Computed values

Crystal	Symmetry	System	Method	Absolute Seebeck coefficient S(T = 300 K) at doping level N = 1e+18 cm⁻³ [uV/K]	Absolute Seebeck coefficient S(T = 300 K) at doping level N = 1e+19 cm⁻³ [uV/K]	Absolute Seebeck coefficient S(T = 300 K) at doping level N = 1e+20 cm⁻³ [uV/K]	Absolute Seebeck coefficient S(T = 300 K) at doping level N = 1e+21 cm⁻³ [uV/K]
ordered PbZr0.5Ti0.5O3	R3m	electron carriers	r²SCAN + spin-orbit coupling	-668	-470	-277	-114